According to r2SCAN, Na2TaNbO6 (sodium tantalum niobium oxide) in R3, #146 (remark: doubtful) has a directional harmonic mean hole mass ⟨1/mh*⟩⁻¹ of 2.529 mₑ.
At the PBE+rVV10L level, Mo2S2SeTe in P3m1, #156 shows a directional harmonic mean hole mass ⟨1/mh*⟩⁻¹ of 1.139 mₑ.
At the PBEsol level, TiSiC2 in P3m1, #156 (remark: doubtful) shows a directional harmonic mean hole mass ⟨1/mh*⟩⁻¹ of 4.648 mₑ.
According to PBE+D3(BJ), LiGaC (lithium gallium carbide) in P63/mmc, #194 has a directional harmonic mean hole mass ⟨1/mh*⟩⁻¹ of 0.331 mₑ.
According to LDA, ordered Mg0.5Zn0.5Se in R3m, #160 has a directional harmonic mean hole mass ⟨1/mh*⟩⁻¹ of 0.293 mₑ.
At the PBE level, lithium thiogallate in R-3m, #166 shows a directional harmonic mean hole mass ⟨1/mh*⟩⁻¹ of 0.576 mₑ, a modulus of rigidity (Hill average) of 38.22 GPa, a Hill-averaged Young's modulus of 93.68 GPa, an elastic stiffness c11 of 135.3 GPa and an elastic stiffness c12 of 42.72 GPa.
At the PBE level, GaCuAsCl in I212121, #24 (remark: doubtful: the gap is so narrow that the bands may be inverted) shows a directional harmonic mean hole mass ⟨1/mh*⟩⁻¹ of 0.511 mₑ.
According to PBE, ordered Hf0.5Ti0.5O2 in P-421m, #113 (-1% [100] uniaxial strain) has a directional harmonic mean hole mass ⟨1/mh*⟩⁻¹ of 2.466 mₑ, a total energy per atom referenced to zero strain of 0.553 meV per atom and a longitudinal stress in uniaxial tension (+) or compression (−) of -1.393 GPa.
According to PBE+D3(BJ), NbS2Cl2 in C2/m, #12 (uniaxial [100] strain of -2.4%, laterally clamped) (remark: doubtful) has a directional harmonic mean hole mass ⟨1/mh*⟩⁻¹ of 2.139 mₑ.
At the r2SCAN+rVV10 level, W4S3Se5 in Pm shows a directional harmonic mean hole mass ⟨1/mh*⟩⁻¹ of 0.701 mₑ.
At the PBEsol level, BaSrTi2O6 in P4mm (+3% biaxial strain in the (001) plane, other dimensions held) (remark: doubtful) shows a directional harmonic mean hole mass ⟨1/mh*⟩⁻¹ of 1.222 mₑ.
At the r2SCAN level, LaB2O4Cl in P-1, #2 (under an applied pressure of 12 GPa) (remark: doubtful) shows a directional harmonic mean hole mass ⟨1/mh*⟩⁻¹ of 2.238 mₑ.
According to rVV10, Mo3WS3Te5 in Cm, #8 has a directional harmonic mean hole mass ⟨1/mh*⟩⁻¹ of 1.920 mₑ.
According to SCAN, PbFCl in P63/mmc, #194 (-1% [0001] uniaxial strain) has a directional harmonic mean hole mass ⟨1/mh*⟩⁻¹ of 0.852 mₑ, a total energy per atom referenced to zero strain of 0.357 meV per atom and a longitudinal stress in uniaxial tension (+) or compression (−) of -0.372 GPa.
According to r2SCAN, ZnMg3S2Se2 in I4/mmm, #139 (uniaxial [100] strain of +2.25%, laterally clamped) has a directional harmonic mean hole mass ⟨1/mh*⟩⁻¹ of 0.453 mₑ.
At the PBEsol level, CdZn3O4 in Cm (P1 order with 46% unlike pairs) (remark: doubtful: the gap is so narrow that the bands may be inverted) shows a directional harmonic mean hole mass ⟨1/mh*⟩⁻¹ of 0.223 mₑ.